slab model of the orthorhombic Pca21 HfO₂ (011) surface (free-standing, 8 cation layers), c as the polar axis, biaxial strain of +3%, OH⁻/H⁺ adsorbed on the positive/negative polar surfaces, 1 each per 39 Å²
functional: LDA on r²SCAN+rVV10 geometries
remark: not checked against measurements
surface energy σ (mean of both faces, relative to the equally strained crystal and free H2O at 0 K): 1.32 J/m²
energy relative to the bulk monoclinic (P21/c) phase without strain and free H2O at 0 K: 559.3 meV per cation
ΔE_bulk of the parent crystal at the same strain vs. the strain-free m-phase (P21/c): 152.2 meV per cation